Calculated properties

| Crystal | Case | Functional | Remark | Result |
|---|---|---|---|---|
| reaction NiCp(NO)* → Ni(cyclo[CCHCHCHCH])(NO)* + H* on Ni-terminated δ-Ni2Si(100) (axes b < a < c) precovered with 4.8 I per nm² | surface cell area 1.05 nm² | harmonic transition-state theory on RPBE//rev-vdW-DF2 | may be too fast, as any rise to the separated fragments isn't counted | log10 of the reactive sticking probability at 300 °C, assuming no blocking by the layer -19.9 |
| H abstraction from CH3OH* forming CH3O* and H* on Rh(111) functionalized with 1.9 acac per nm² | 1.57 nm² cell, acac: acetylacetonate | harmonic transition-state theory on optB88-vdW//rev-vdW-DF2 | the same calculation in rev-vdW-DF2 missed its lab check on clean surfaces' barriers; the barrier may be too high, as the path starts above the reactants' lowest state; any barrier to entering the layer is left out | log10 of the reactive sticking probability at 300 °C, assuming no blocking by the layer -3.1 |
| the reaction Ir(EtCp)(chd)* → Ir(chd)* + (EtCp)* on Ir(111) precovered with 7.4 O per nm² | 1.61 nm² cell, chd: 1,3-cyclohexadiene | harmonic transition-state theory on optB88-vdW//rev-vdW-DF2 | the same calculation in rev-vdW-DF2 missed its lab check on clean surfaces' barriers; any barrier to entering the layer is left out; only an estimate, as no saddle converged; may be too fast, as any rise to the separated fragments isn't counted | log10 of the reactive sticking probability at 300 °C, assuming no blocking by the layer -0.4 |
| MoO2F2(a) → MoOF2(a) + O(a) on the Mo(110) surface with a preadsorbed aluminum density of 14.3 atoms/nm² | surface cell area 1.12 nm² | harmonic transition-state theory on rev-vdW-DF2 | this method missed its lab check on clean surfaces' barriers; may be too fast, as any rise to the separated fragments isn't counted | reactive sticking coefficient at 300 °C (log10) 0.0 |
| the reaction HCOOH* → HCO* + OH* on Ru(0001) precovered with 1.9 chd per nm² | 1.59 nm² cell, chd: 1,3-cyclohexadiene | harmonic transition-state theory on optB88-vdW//rev-vdW-DF2 | the same calculation in rev-vdW-DF2 missed its lab check on clean surfaces' barriers; any barrier to entering the layer is left out | log10 of the reactive sticking probability at 300 °C, assuming no blocking by the layer 0.0 |
| SiH2Cl2* dissociation to SiHCl2* and H* on CH3CH(CH3)O-precovered (4.4 nm⁻²), Si-terminated C54-TiSi2(111) | surface cell area 1.36 nm² | harmonic transition-state theory on optB88-vdW//rev-vdW-DF2 | the same calculation in rev-vdW-DF2 missed its lab check on clean surfaces' barriers; the layer has a lower arrangement that the search missed; the surface itself rearranges; counts from the reactant's rearranged layer; the top may be too high, as its layer is in a higher form than the reactant's; the search may have missed a lower arrangement of the layer; getting through the layer probably has a higher barrier | log10 of the reactive sticking probability at 300 °C, assuming no blocking by the layer -12.0 |
| reaction SiH3N(CH3)2* → N(CH3)2* + SiH3* on Si-terminated IrSi(011) (axes b < a < c) precovered with 19.1 Ir per nm² | surface cell area 1.57 nm² | harmonic transition-state theory on rev-vdW-DF2 | this method missed its lab check on clean surfaces' barriers; only an estimate, as no saddle converged; may be too fast, as any rise to the separated fragments isn't counted; a reactant or product has no intact minimum; further bonds break past the saddle | reactive sticking coefficient at 300 °C (log10) 0.0 |
| reaction NiCp2* → Ni(cyclo[CCHCHCHCH])(Cp)* + H* on Ni/Si-terminated NiSi(111) precovered with 5.2 Cl per nm² | surface cell area 1.54 nm² | harmonic transition-state theory on rev-vdW-DF2 | this method missed its lab check on clean surfaces' barriers; the layer rearranges into a higher form than its reference, and a lower one may exist; the search may have missed a lower arrangement of the layer; any barrier to entering the layer is left out; may be too fast, as any rise to the separated fragments isn't counted | log10 of the reactive sticking probability at 300 °C, assuming no blocking by the layer -3.8 |
| the reaction SiH2I2* → SiH2I* + I* on Co/Si-terminated CoSi(100) precovered with 3.4 CH2CHCH2 per nm² | 1.17 nm² cell | harmonic transition-state theory on RPBE//rev-vdW-DF2 | the barrier may be too high, as the path starts above the reactants' lowest state; the layer rearranges into a higher form than its reference, and a lower one may exist | log10 of the reactive sticking probability at 300 °C, assuming no blocking by the layer -17.3 |
| RhF6* → RhF5* + F* on the Si-terminated MnP-type RhSi(011) surface (b < a < c setting) with 12.6 Si nm⁻² preadsorbed | surface cell area 1.58 nm² | harmonic transition-state theory on rev-vdW-DF2 | this method missed its lab check on clean surfaces' barriers; the surface itself rearranges; the layer rearranges into a higher form than its reference, and a lower one may exist; the search may have missed a lower arrangement of the layer; no saddle was found on the path; may be too fast, as any rise to the separated fragments isn't counted; further bonds break past the saddle | reactive sticking coefficient at 300 °C (log10) 0.0 |
| dissociation of adsorbed SiH3Cl into adsorbed SiH2Cl and H on the Cl-covered, Si-terminated TaSi2(10-12) surface (9.2 Cl nm⁻²) | surface cell area 1.53 nm² | harmonic transition-state theory on RPBE//rev-vdW-DF2 | the layer has a lower arrangement that the search missed; the barrier may be too high, as the path starts above the reactants' lowest state; the surface itself rearranges; counts from the reactant's rearranged layer; the top may be too high, as its layer is in a higher form than the reactant's; may include a further rebuilding of the surface; the layer is metastable | log10 of the reactive sticking probability at 300 °C, assuming no blocking by the layer -26.9 |
| surface reaction SiH3N(CH3)2* → SiH2N(CH3)2* + H* on the (110) face of CsCl-type RuSi with mixed Ru–Si termination and 2.1 preadsorbed C(CH2)3 per nm² | 0.97 nm² cell, tmm: trimethylenemethane | harmonic transition-state theory on RPBE//rev-vdW-DF2 | may be too fast, as any rise to the separated fragments isn't counted | log10 of the reactive sticking probability at 300 °C, assuming no blocking by the layer -2.3 |
| Ni(CO)4* → Ni(CO)3* + CO* on Cl-precovered, Si-terminated NiSi2(111) (7.8 Cl/nm²) | surface cell area 1.15 nm² | harmonic transition-state theory on RPBE//rev-vdW-DF2 | no saddle was found on the path; may be too fast, as any rise to the separated fragments isn't counted | log10 of the reactive sticking probability at 300 °C, assuming no blocking by the layer -10.6 |
| H–I bond scission in HI* to give H* and I* on Si-terminated tetragonal WSi2(112) in the presence of 4.8 preadsorbed Cl per nm² | surface cell area 1.24 nm² | harmonic transition-state theory on RPBE//rev-vdW-DF2 | any barrier to entering the layer is left out | log10 of the reactive sticking probability at 300 °C, assuming no blocking by the layer -11.0 |
| reaction Ru(CO)4* → Ru(CO)3* + CO* on Al-terminated RuAl(100) whose surface already holds 7.4 CO per nm² | surface cell area 1.07 nm² | harmonic transition-state theory on RPBE//rev-vdW-DF2 | may be too fast, as any rise to the separated fragments isn't counted | log10 of the reactive sticking probability at 300 °C, assuming no blocking by the layer -6.6 |
| SiH2Cl2* → SiH2Cl* + Cl* step on PtSi(011) with Si termination, axes b < a < c, and 17.7 Pt per nm² preadsorbed | surface cell area 1.58 nm² | harmonic transition-state theory on RPBE//rev-vdW-DF2 | the path may rise further; only an estimate, as no saddle converged; further bonds break past the saddle | reactive sticking coefficient at 300 °C (log10) -7.1 |
| elementary step Si2Cl6* → SiCl2SiCl3* + Cl* on CoSi2(111) (Si termination) with CH2CHCH2 pre-adsorbed at 5.4 per nm² | surface cell area 1.12 nm² | harmonic transition-state theory on RPBE//rev-vdW-DF2 | the barrier may be too high, as the path starts above the reactants' lowest state; the surface itself rearranges; the layer rearranges into a higher form than its reference, and a lower one may exist; the barrier may be too low, as DFT didn't follow the whole path; may be too fast, as any rise to the separated fragments isn't counted | log10 of the reactive sticking probability at 300 °C, assuming no blocking by the layer -22.7 |
| the reaction Si3H8* → SiH3SiHSiH3* + H* on Si-terminated NbSi2(10-12) precovered with 9.1 Cl per nm² | 1.53 nm² cell | harmonic transition-state theory on RPBE//rev-vdW-DF2 | the layer has a lower arrangement that the search missed; the barrier may be too high, as the path starts above the reactants' lowest state; the surface itself rearranges; the layer rearranges into a higher form than its reference, and a lower one may exist; the search may have missed a lower arrangement of the layer; may include a further rebuilding of the surface | log10 of the reactive sticking probability at 300 °C, assuming no blocking by the layer -32.0 |
| Al(CH3)3* → Al(CH3)2* + CH3* on Ti-precovered, Al-terminated Al3Ti(110) (17.9 Ti/nm²) | surface cell area 1.4 nm² | harmonic transition-state theory on r2SCAN+rVV10//rev-vdW-DF2 | the same calculation in rev-vdW-DF2 missed its lab check on clean surfaces' barriers; the surface itself rearranges; the program warned about an electronic state; no saddle was found on the path | reactive sticking coefficient at 300 °C (log10) 0.0 |
| reaction SiO* → O* + Si* on Si-terminated Mo3Si(110) precovered with 17.7 Si per nm² | surface cell area 1.35 nm² | harmonic transition-state theory on optB88-vdW//rev-vdW-DF2 | the same calculation in rev-vdW-DF2 missed its lab check on clean surfaces' barriers; the barrier may be too high, as the path starts above the reactants' lowest state; the search may have missed a lower arrangement of the layer | reactive sticking coefficient at 300 °C (log10) 0.0 |
| reaction MoF6* → MoF5* + F* on Si-terminated tetragonal MoSi2(112) precovered with 3.2 N(CH3)2 per nm² | surface cell area 1.24 nm² | harmonic transition-state theory on rev-vdW-DF2 | this method missed its lab check on clean surfaces' barriers; any barrier to entering the layer is left out; the saddle is mainly another motion than the bond's breaking; may be too fast, as any rise to the separated fragments isn't counted | log10 of the reactive sticking probability at 300 °C, assuming no blocking by the layer 0.0 |